Calculated properties

At the PBEsol+DMFT level, a Fe-on-Co substitution in V-Cr-Co compound V<sub>2</sub>CrCo [P4/mmm, #123] (substitution level 1/8) shows a largest long-lived d-shell local moment in the paramagnetic state of 0.492 μB and a largest instantaneous d-shell moment m<sub>inst</sub> of 1.869 μB.
According to DFT (LDA), a Zn-on-In substitution (site 1 of 6) in In<sub>6</sub>N<sub>3</sub>PAs<sub>2</sub> [P3m1, #156] (substitution level 1/18) (remark: doubtful: it includes the strain energy of another functional's geometry) has a substitutional energy of -0.31 eV.
According to DFT (PBEsol), a (100) slab of zirconium nickel antimonide Zr<sub>2</sub>Ni<sub>2</sub>Sb (roughly 10 angstroms thick, using the ordered phase's crystallographic axes, outermost nickel atoms replaced by cobalt) has an E<sub>vac</sub> − E<sub>F</sub> of 3.58 eV.
At the BEEF-vdW level, the Rh-Ni-Al compound Rh<sub>3</sub>NiAl<sub>4</sub> [P4/mmm, #123] shows a density of states within about 0.4 eV of the Fermi energy of 0.381 states/eV per atom.